Task: estimate the DD-PBE0 on HSE06 geometries result for interstitial F next to interstitial H in monoclinic ZrO2 (P21/c) (charge -1, spin 1/2, about C1 symmetry, nucleus: Zr with 7 O at 2.06 to 2.28 Å, 3.34 Å from the atom with the most spin) (remark: hardly checked against measurements for such a metal; this charge is never the stable one; much of the isotropic part may be the PAW potential's error; the isotropic part is numerically unsure by about 3 MHz; the orbital term is left out, and may be large; the isotropic part lacks core polarization).
Answer: isotropic component of the ⁹¹Zr hyperfine tensor 7.26 MHz